Computed values

Q: What does PBEsol+DMFT give for FeF3 (iron(III) fluoride) in I4_1/amd, #141?
A: The largest lasting moment of a d shell in the paramagnet is 4.798 μB and the largest instantaneous moment of a d shell is 4.817 μB.

Q: What does HISS give for the (001) facet of Ge2NaO6Sc in C2/c, #15 (d_slab = 5.3 Å)?
A: The ionization potential is 7.75 eV.

Q: What does vdW-DF-cx give for the Pd-Ni compound Pd3Ni in I4/mmm, #139?
A: The density of states within about 0.2 eV of the Fermi level is 1.679 states/eV per atom, the mean Fermi velocity is 2.574 10⁵ m/s, the spin polarisation near the Fermi level is -61.12 % and the largest spin moment on one atom is 0.875 μB.

Task: estimate the LDA result for the (110) surface of TiTaNbIr in F-43m (13.4 Å film) (remark: doubtful: it includes the strain energy of another functional's geometry).
Answer: surface energy 2.96 J/m2

Task: estimate the HSE06 result for the (101) surface of MgIn2Se4 in I-42m (20.7 Å film).
Answer: electron affinity 4.74 eV

Task: estimate the AM05 result for BiCu6SbTe8 in Amm2, #38.
Answer: calculated band gap 0.00 eV

Q: What does HSE12 give for the (11-20) facet of InGaTe (indium gallium telluride) in P3m1, #156 (d_slab = 4.2 Å) (remark: doubtful: this k-mesh is coarse for a metal)?
A: The electron affinity is 3.67 eV.

Q: What does GAM give for a sheet of MnPSe4 in C2/m, #12 (2L)?
A: The magnetic moment is 0.41 μB/atom.

Q: What does rev-vdW-DF2 give for a sheet of HfTe2 (hafnium ditelluride) in R-3m, #166 (3L) (remark: doubtful)?
A: The work function is 4.93 eV.

Q: What does HSE06 give for Y_Sc in wolframite-type scandium niobate in P2/c, #13 (1/4 substitution)?
A: The substitution energy is -0.08 eV.

Q: What does r2SCAN give for Ta_V in MgVO3 (magnesium vanadium oxide) in Cmcm, #63 (1/6 substitution)?
A: The lattice constant a is 5.303 Å, the lattice constant b is 10.14 Å, the lattice constant c is 5.248 Å, the mean distance from the doped site to its nearest neighbour is 1.784 Å and the change in volume per atom is 1.756 %.

Task: estimate the PET-OMAD-S (machine-learned potential) result for the Mg-Y-Au compound Mg2YAu in Cmcm, #63 (remark: without LO-TO splitting).
Answer: highest zone-center phonon 253 cm-1

Q: What does PBEsol give for Ag5Zn2Ga4 in C2/m?
A: The formation energy is -0.02 eV/atom.

Task: estimate the HSEsol result for the (11-20) facet of MgCN2 (magnesium cyanamide) in P6_3/mmc, #194 (d_slab = 8.1 Å).
Answer: calculated smallest direct gap 4.359 eV

Q: What does r2SCAN+SOC give for BaLa3 in P4/mmm?
A: The density of states within about 0.2 eV of the Fermi level is 1.547 states/eV per atom and the mean Fermi velocity is 2.863 10⁵ m/s.

Q: What does HSE12s give for the (001) facet of Fe-Pt compound FePt2 in I4/mmm, #139 (d_slab = 5.7 Å) (remark: doubtful: it includes the strain energy of another functional's geometry)?
A: The surface energy is 1.34 J/m2.